First-principles data

r2SCAN + spin-orbit coupling run on scheelite-type barium molybdate [I4₁/a], holes finished: Seebeck coefficient α for a doping density of 1e+18/cm³ at 600 K = 837 uV/K, Seebeck coefficient α for a doping density of 1e+19/cm³ at 600 K = 638 uV/K, Seebeck coefficient α for a doping density of 1e+20/cm³ at 600 K = 440 uV/K, Seebeck coefficient α for a doping density of 1e+21/cm³ at 600 K = 242 uV/K
r2SCAN and r2SCAN+rVV10 run on ordered Cd₀.₂₅Zn₀.₇₅Te [P-43m] (remark: signs depend on the cell's orientation) finished: electronic contribution to the Pockels coefficient r41 = -3.77 pm/V
r²SCAN run on KNO₂ (potassium nitrite) [Cm] finished: heat capacity per unit mass at constant volume and 298 K = 0.896 J/(g K)
r²SCAN run on PdInTaO6 [P42nm], at 300 K finished: 50% thermal conductivity accumulation frequency at 100 nm grain size = 91 1/cm, 90% thermal conductivity accumulation frequency at 100 nm grain size = 210 1/cm
HSE06 + spin-orbit coupling run on SrSeO₃ (strontium selenite) [Pnma], conduction electrons finished: Seebeck coefficient α for a doping density of 1e+18/cm³ at 900 K = -788 uV/K, Seebeck coefficient α for a doping density of 1e+19/cm³ at 900 K = -590 uV/K, Seebeck coefficient α for a doping density of 1e+20/cm³ at 900 K = -391 uV/K, Seebeck coefficient α for a doping density of 1e+21/cm³ at 900 K = -190 uV/K
PBEsol + spin-orbit coupling run on Hf2NbTe2 [I4/mmm] finished: TCR at room temperature = 0.36 % per K, electrical resistivity at 77 K = 5.3 μΩ-cm, 300 K resistivity of a 8 nm line along the most conductive of the three axes = 40 μΩ-cm, 300 K current-weighted mean free path of conduction electrons = 6.9 nm, Drude relaxation time at room temperature = 13 fs, electronic thermal conductivity LσT at room temperature (Wiedemann–Franz) = 24 W m⁻¹ K⁻¹
r²SCAN run on Na₂Al₂O(BO₃)₂ [P-31c] (remark: has imaginary modes; without LO-TO splitting) finished: highest Γ-point phonon frequency = 1285 1/cm
r²SCAN run on Cu₂Ga₂Se₃S [C2], T = 300 K finished: median mean free path of heat-carrying phonons = 180 nm, median phonon group velocity (heat-carrying modes) = 2.5 km s⁻¹, median relaxation time of heat-carrying phonons = 55 ps
r2SCAN+rVV10 run on BaSrZnS₃ [Pnma], T = 300 K finished: phononic part of the thermal conductivity = 2.5 W m⁻¹ K⁻¹, κ_lat without phonon-isotope scattering = 2.6 W m⁻¹ K⁻¹, lattice thermal conductivity at a crystallite size of 100 nm = 1.8 W m⁻¹ K⁻¹, lattice thermal diffusivity = 1.6 mm²/s, heat capacity at constant volume (C_v) = 1.57 MJ/(m³ K), heat-capacity-weighted anharmonic linewidth (% of frequency) = 1.7
r2SCAN+rVV10 run on ZnInGaSe₄ [I-4], T = 600 K finished: phononic part of the thermal conductivity = 2.9 W m⁻¹ K⁻¹, κ_lat without phonon-isotope scattering = 3.0 W m⁻¹ K⁻¹, lattice thermal conductivity at a crystallite size of 100 nm = 2.0 W m⁻¹ K⁻¹, lattice thermal diffusivity = 1.8 mm²/s, heat capacity at constant volume (C_v) = 1.63 MJ/(m³ K), heat-capacity-weighted anharmonic linewidth (% of frequency) = 2.1
r2SCAN + spin-orbit coupling run on CuGaCOCl₄ [P-1], conduction electrons finished: maximum power factor per unit relaxation time (PF/τ) at room temperature = 12 ×10¹⁰ W/(m K² s), maximum power factor per unit relaxation time (PF/τ) at 600 K = 17 ×10¹⁰ W/(m K² s), maximum power factor per unit relaxation time (PF/τ) at 900 K = 18 ×10¹⁰ W/(m K² s)
HSE run on NdAgPb [P6₃mc], holes finished: Seebeck coefficient α for a doping density of 1e+18/cm³ at 600 K = -26 uV/K, Seebeck coefficient α for a doping density of 1e+19/cm³ at 600 K = -25 uV/K, Seebeck coefficient α for a doping density of 1e+20/cm³ at 600 K = -22 uV/K, Seebeck coefficient α for a doping density of 1e+21/cm³ at 600 K = 18 uV/K
r²SCAN run on Ag₃SbS₄ [I-42m] finished: frequency of the highest phonon mode = 360 1/cm, zone-center wavenumber ν_LO of the highest longitudinal mode = 355 1/cm, mean phonon frequency = 158 1/cm, Debye temperature θ_D from the average phonon frequency = 303 K, largest gap in the phonon spectrum = 65 1/cm, energy of zero-point lattice vibrations = 29.4 meV atom⁻¹
r²SCAN run on tetragonal tin monophosphide finished: ρ(300 K) = 8.6 μΩ-cm
HSE06 + spin-orbit coupling run on MgSnAsP [Cc], holes finished: Seebeck coefficient α for a doping density of 1e+18/cm³ at room temperature = 438 uV/K, Seebeck coefficient α for a doping density of 1e+19/cm³ at room temperature = 256 uV/K, Seebeck coefficient α for a doping density of 1e+20/cm³ at room temperature = 130 uV/K, Seebeck coefficient α for a doping density of 1e+21/cm³ at room temperature = 54 uV/K
HSE06 + spin-orbit coupling run on Ba2SrF6 [Immm], electrons finished: Seebeck coefficient α for a doping density of 1e+18/cm³ at 600 K = -496 uV/K, Seebeck coefficient α for a doping density of 1e+19/cm³ at 600 K = -300 uV/K, Seebeck coefficient α for a doping density of 1e+20/cm³ at 600 K = -126 uV/K